At the PBEsol level, AgTeF6 [P-31c] shows a near-Fermi-level density of states (DOS, window half-width ≈ 0.4 eV) of 0.193 states/eV per atom.

At the PBEsol level, the neutral sulfur vacancy (V_S) (site 7 of 8) in a sheet of SnTiNb2S8 (36 atoms per supercell) shows a near-Fermi-level density of states (DOS, window half-width ≈ 0.4 eV) of 0.320 states/eV per atom.